tetragonal Sr2FeO3Br (space group P4/nmm, no. 129) / r²SCAN+U+rVV10 / Sr c-axis RMS displacement at 298 K 0.085 Å / Sr RMS displacement ⊥ c at 298 K 0.082 Å / Fe c-axis RMS displacement at 298 K 0.080 Å / Fe RMS displacement ⊥ c at 298 K 0.064 Å / O c-axis RMS displacement at 298 K 0.097 Å / O RMS displacement ⊥ c at 298 K 0.091 Å
monoclinic ThSe3 (space group P21/m, no. 11), at 600 K / r²SCAN+rVV10 / median group velocity of heat-carrying phonons along the direction of lowest thermal conductivity 0.97 km s⁻¹ / median lifetime of heat-carrying phonons along the direction of lowest thermal conductivity 24 ps
triclinic Ag2CdZn3Ga2S8 (space group P1, no. 1), electron transport / HSE06 + SOC / thermoelectric power at 300 K and a carrier density of 1e+18 cm⁻³ -286 uV/K / thermoelectric power at 300 K and a carrier density of 1e+19 cm⁻³ -116 uV/K / thermoelectric power at 300 K and a carrier density of 1e+20 cm⁻³ -30 uV/K
CuZn2(PO4)2 (space group P-1), at 300 K / r²SCAN / phonon frequency at 50% of cumulative κ_lat (grain size 100 nm) 80 cm-1 / phonon frequency at 90% of cumulative κ_lat (grain size 100 nm) 191 cm-1
orthorhombic SrCuScTe2S (space group Cmcm, no. 63), electron transport / r²SCAN + SOC (remark: The undoped crystal's own electrons and holes change the coefficient by 10 μV/K or more up to 10¹⁸ per cm³ at 600 K and up to 10¹⁹ at 900 K, and the second set's often at heavier doping and lower temperature too. Those values hang on the gap, and on giving electrons and holes the same relaxation time. r2SCAN usually makes a gap too narrow. HSE06 gives these bands a gap of 0.90 eV) / thermoelectric power at 600 K and a carrier density of 1e+18 cm⁻³ -385 uV/K / thermoelectric power at 600 K and a carrier density of 1e+19 cm⁻³ -317 uV/K / thermoelectric power at 600 K and a carrier density of 1e+20 cm⁻³ -146 uV/K / thermoelectric power at 600 K and a carrier density of 1e+21 cm⁻³ -57 uV/K
hexagonal MoBr3 (space group P63/mcm, no. 193) / r²SCAN+U+rVV10 and HSE06 / low-frequency dielectric constant 5
monoclinic WO3 (space group P21/c, no. 14), electron transport / r²SCAN + SOC / thermoelectric power at 900 K and a carrier density of 1e+18 cm⁻³ -651 uV/K / thermoelectric power at 900 K and a carrier density of 1e+19 cm⁻³ -452 uV/K / thermoelectric power at 900 K and a carrier density of 1e+20 cm⁻³ -256 uV/K / thermoelectric power at 900 K and a carrier density of 1e+21 cm⁻³ -87 uV/K
KCeSe4 (space group P4/nbm), at 300 K / r²SCAN+rVV10 / force from third-order IFCs as % of that from second-order IFCs at classical thermal displacements 22 / percent of heat-carrying phonon scattering due to four-phonon processes 8 / Wigner coherence term as a percentage of total κ_L 8
orthorhombic CdSnSbP (space group I212121, no. 24), electron transport / HSE06 + SOC / max. power factor/τ (T = 300 K) 2.2 ×10¹⁰ W/(m K² s) / max. power factor/τ (T = 600 K) 8.0 ×10¹⁰ W/(m K² s) / max. power factor/τ (T = 900 K) 17 ×10¹⁰ W/(m K² s)
tetragonal La2Ni2In (space group P4/mbm, no. 127) / r²SCAN / mean La on-site force constant 75 N/m / mean Ni on-site force constant 32 N/m / mean In on-site force constant 60 N/m
monoclinic AuInS (space group P21/c, no. 14) / r²SCAN / Au-projected ⟨ω_ph⟩ 91 cm-1 / In-projected ⟨ω_ph⟩ 124 cm-1 / S-projected ⟨ω_ph⟩ 252 cm-1
tetragonal Bi2OS2 (space group P4/nmm, no. 129) / r²SCAN and r²SCAN+rVV10 / highest polar LO phonon frequency 513 cm-1